First-principles data

Calculations on C14H8Cl2O2 (P2/c) with r2SCAN+rVV10 yield an absolute value of the nuclear quadrupole coupling constant of chlorine of 67.5 MHz and a highest nuclear quadrupole resonance frequency of chlorine of 33.9 MHz.

Calculations on BiSb2As (R3m) with r2SCAN+rVV10 yield an absolute value of the nuclear quadrupole coupling constant of arsenic of 37.5 MHz and a highest nuclear quadrupole resonance frequency of arsenic of 18.8 MHz.

Calculations on Li3Mn4PaO12 (Im-3) with r2SCAN+U yield an absolute value of the nuclear quadrupole coupling constant of manganese of 15.8 MHz, a highest nuclear quadrupole resonance frequency of manganese of 4.75 MHz, a Pa-site Vzz of 0.00 ×10²¹ V/m², an O-site Vzz of 8.48 ×10²¹ V/m², an EFG asymmetry parameter η at the O site of 0.25 and an absolute value of the nuclear quadrupole coupling constant of oxygen of 5.25 MHz.

With r2SCAN+rVV10, we obtain for C12H8Cl3NO2S (P-1) an absolute value of the nuclear quadrupole coupling constant of sulfur of 5.84 MHz and a highest nuclear quadrupole resonance frequency of sulfur of 2.99 MHz.